Computed values

[rev-vdW-DF2] the reaction RuO4* → RuO3* + O* on Ru/Si-terminated CsCl-type RuSi(110) precovered with 16.5 Ru per nm², 0.97 nm² cell (remark: the surface itself rearranges; the program warned about an electronic state): stretched Ru-O bond length in the TS geometry (bond breaking) = 3.16 Å, ν‡ (magnitude of the imaginary frequency, fixed slab) = 45 cm^-1, q_Bader(ads) at the TS = -1.91 e, ΔE_ZPE‡ for the forward reaction = -0.01 eV